compound, symmetry, system, theory, remark, result
TiCo₅As, P4/mmm, -, DFT (r2SCAN), doubtful, ρ 8.164 g/cm3; nearest-neighbor distance averaged over all atoms 2.379 Å; lattice parameter a 3.694 Å; c lattice constant 6.222 Å; mean first-shell distance at the Co site 2.519 Å
ordered Cd₀.₂₅Zn₀.₇₅S₀.₂₅Se₀.₇₅, Cm, -, DFT-LDA, -, hole conductivity effective mass (directional harmonic mean) 0.240 mₑ
Sn₂TiTe₂Se₄, C2/m, -, r²SCAN+rVV10, -, shortest Sn–neighbor distance in the first coordination shell 2.699 Å; first-shell Sn bond distance (max.) 2.913 Å
FrCsNaSb, P-3m1, -, PET-MAD-S 1.6+D3(BJ) (machine-learned potential), -, volume per atom 45 A^3/atom
LiZn₂AlSe₄, I-4, -, DFT (r2SCAN), -, elastic Debye temperature θ_D 281.7 K
CsKCa2P2, P4mm, -, LDA+SOC, -, hole conductivity effective mass (directional harmonic mean) 0.638 mₑ; polycrystalline shear modulus in the Voigt-Reuss-Hill approximation 9.16 GPa; Hill Young's modulus E_H 24.77 GPa; elastic stiffness coefficient c11 54.53 GPa; elastic stiffness coefficient c12 8.63 GPa
PbSb₂O₆, P-31m, ε_biax = -4.5% in the (0001) plane, PBE0@PBE, -, calculated lowest direct band-gap energy E_dir 5.005 eV
C₅H₆IN₃O₂, P2₁2₁2₁, -, HSE06+D3(BJ), -, effective mass of electrons 4.77 mₑ
Ga4Al3InAs6Sb2, Cm, -, hybrid DFT (HSE06), -, volume per atom 25 A^3/atom
TaNb3W2Mo6, Immm, at 9 GPa, DFT (r2SCAN), -, lattice parameter a 4.495 Å; unit-cell parameter b 8.901 Å; c lattice constant 9.504 Å; ρ 12.25 g/cm3; nearest-neighbor distance averaged over all atoms 2.719 Å; shortest Nb–neighbor distance in the first coordination shell 2.716 Å
C₂₂H₁₀Cl₄N₂, P-1, at 4 GPa, r²SCAN+rVV10, -, effective mass of electrons 1.17 mₑ
TiCu₆Al₅, Cmmm, -, hybrid DFT (HSE06), -, N(E) within ~0.4 eV of E_F 0.347 states/eV per atom